Computed values

At the vdW-DF-cx level, KLaSn2O6 (potassium lanthanum tin oxide) (space group P4/mmm) (uniaxial [100] strain of -1.2%) (remark: doubtful) shows a hole mass (harmonic mean over directions) of 2.333 m_e.
At the r2SCAN+D3(BJ) level, C4H5NO4S (space group P-1) ((100) biaxial strain, ε_∥ = +2%, ε_⊥ = 0) shows a hole mass (harmonic mean over directions) of 5.275 m_e, an energy relative to the unstrained cell of 0.610 meV/atom and a mean in-plane stress, positive in tension of 0.461 GPa.
According to GGA-PBEsol, HfZr3O8 (hafnium zirconium oxide) (space group P1) ((001) plane strained biaxially by -0.75%) has a hole mass (harmonic mean over directions) of 2.010 m_e, an energy relative to the unstrained cell of 1.783 meV/atom and a mean in-plane stress, positive in tension of -3.054 GPa.
At the rVV10 level, C6H4F8N2O6 (space group P-1) (remark: doubtful) shows a hole mass (harmonic mean over directions) of 8.869 m_e.
At the TASK level, SrPtI6 (strontium platinum iodide) (space group R-3m) shows a hole mass (harmonic mean over directions) of 1.638 m_e.
At the GGA-PBEsol level, SrCd4O5 (strontium cadmium oxide) (space group C2/m) (remark: doubtful: the gap is so narrow that the bands may be inverted) shows a hole mass (harmonic mean over directions) of 0.784 m_e.
According to GGA-PBEsol, Al6PAs5 (space group R3) has a hole mass (harmonic mean over directions) of 0.314 m_e and a median energy of the optical transitions of 4.276 eV.
At the r²SCAN level, Au2CdGeS4 (space group Pmn2_1) ((100) biaxial strain, ε_∥ = +1.6%, ε_⊥ = 0) (remark: doubtful) shows a hole mass (harmonic mean over directions) of 0.766 m_e.
According to r²SCAN, copper(I) dicyanamide (CuC2N3) (space group Pnma) ((001) plane strained biaxially by +1%) (remark: doubtful) has a hole mass (harmonic mean over directions) of 2.313 m_e.
At the GGA-PBEsol level, SiGeS4 (space group P1) (remark: doubtful) shows a hole mass (harmonic mean over directions) of 1.109 m_e.
According to GAM, Ge2H4O2SSe (space group Pc) (at 3 gigapascals) has a hole mass (harmonic mean over directions) of 1.085 m_e.
According to GGA-PBEsol, In2GaBNP3 (space group P1) ((010) plane strained biaxially by +1%) (remark: doubtful: the gap is so narrow that the bands may be inverted) has a hole mass (harmonic mean over directions) of 0.216 m_e.
According to mBEEF, Te2SeSO8 (space group Cm) (-2.4% uniaxial strain along [100], other dimensions held) has a hole mass (harmonic mean over directions) of 3.316 m_e.
According to HSE06+D3, C14H14Cl2N2O4Pt (space group C2/c) (at 1.5 gigapascals) (remark: doubtful) has a hole mass (harmonic mean over directions) of 3.943 m_e.
At the GGA-PBEsol level, Cd2Pb3S3Se2 (space group Imm2) (remark: doubtful: the gap is so narrow that the bands may be inverted) shows a hole mass (harmonic mean over directions) of 0.269 m_e.
According to r²SCAN, Li2PbGeS3Se (space group Cmm2) (Cm-ordered, unlike-pair fraction 44%) has a hole mass (harmonic mean over directions) of 0.602 m_e and an energy relative to the Cm order with 50% unlike pairs of 2.361 meV/atom.
According to r2SCAN+D3(BJ), GeH3Cl (space group Cmc21) (at 1 GPa) (remark: doubtful) has a hole mass (harmonic mean over directions) of 1.193 m_e.
According to GGA-PBEsol, MgZn3S2Se2 (space group Fmm2) has a hole mass (harmonic mean over directions) of 0.372 m_e.
According to r²SCAN, BaTeBr (space group Immm) (remark: doubtful) has a hole mass (harmonic mean over directions) of 1.049 m_e.
According to rVV10, C16H8F2N2S2 (space group P2_1/c) (remark: doubtful) has a hole mass (harmonic mean over directions) of 1.188 m_e.
At the GGA-PBEsol level, Sr2Ti3O8 (strontium titanium oxide) (space group C2/m) shows a hole mass (harmonic mean over directions) of 2.072 m_e.
At the r2SCAN+D4 level, C18H4F4N4Se4 (space group P-1) (at the lattice parameters of C18H4F4N4S4) shows a hole mass (harmonic mean over directions) of 2.018 m_e.
At the GLLB-SC level, Mg3TeSe2 (space group Immm) ((010) plane strained biaxially by -2%) shows a hole mass (harmonic mean over directions) of 0.470 m_e.
At the PBEsol+D3(BJ) level, calcium orthostannate (Ca2SnO4) (space group Pbam) ((010) plane strained biaxially by -1.5%) (remark: doubtful) shows a hole mass (harmonic mean over directions) of 1.796 m_e.